Simulation summary

At the PBEsol on HSE06 geometries level, interstitial H (charge +1; 1.0 Å into the amorphous In2O3 from the interface; nearest its centre are H at 0.0 Å, O at 1.0 Å and O at 1.6 Å) in a stack of HfO2 on In2O3 (both amorphous) (remark: atoms' shifts narrowly missed their lab check; one small model of the interface) shows a defect-induced O 1s core-level binding-energy shift without final-state effects, for an individual atom 1.0 Å from the defect centre of 0.99 eV, a defect-induced O 1s core-level binding-energy shift without final-state effects, for an individual atom 1.6 Å from the defect centre of 0.17 eV, a defect-induced In 3d core-level binding-energy shift without final-state effects, for an individual atom 2.3 Å from the defect centre of 0.30 eV, a defect-induced In 3d core-level binding-energy shift without final-state effects, for an individual atom 2.5 Å from the defect centre of 0.26 eV, a defect-induced O 1s core-level binding-energy shift without final-state effects, for an individual atom 2.6 Å from the defect centre of 0.07 eV and a defect-induced Hf 4f core-level binding-energy shift without final-state effects, for an individual atom 2.7 Å from the defect centre of 0.15 eV. According to PBEsol on HSE06 geometries, interstitial H (charge -1; 1.1 Å into the orthorhombic HfO2 from the interface; nearest its centre are H at 0.0 Å, Hf at 2.0 Å and Hf at 2.0 Å) in a stack of orthorhombic HfO2(100) on amorphous SiO2 (remark: atoms' shifts narrowly missed their lab check; one small model of the interface) has a defect-induced ΔE_B(O 1s) (initial state, one atom 2.5 Å from the defect center, higher of 2 distinct values there) of -0.04 eV, a defect-induced O 1s core-level binding-energy shift without final-state effects, for an individual atom 2.6 Å from the defect centre of -0.17 eV, a defect-induced Hf 4f core-level binding-energy shift without final-state effects, for an individual atom 2.7 Å from the defect centre of -0.25 eV, a defect-induced O 1s core-level binding-energy shift without final-state effects, for an individual atom 2.8 Å from the defect centre of -0.30 eV, a defect-induced O 1s core-level binding-energy shift without final-state effects, for an individual atom 2.9 Å from the defect centre of -0.23 eV and a defect-induced Hf 4f core-level binding-energy shift without final-state effects, for an individual atom 3.0 Å from the defect centre of -0.20 eV.